Calculated properties

Formula, Symmetry, Theory, Remark, Result
Heusler TiFe2Si, -, SCAN, -, enthalpy of formation -0.66 eV per atom
Rh3Pd2PtO6, #12, HSE, -, calculated bandgap energy 0.00 eV
Na3ClF2, #164, LDA, -, incompressibility 46 GPa
Ru2RhNi, P2/m, GGA-PBEsol, without LO-TO splitting, highest optical phonon frequency at Γ 255 1/cm